Simulation summary

CdI2 (R3m), sheet, 1 layer by r²SCAN+rVV10 -> electron affinity χ 3.76 eV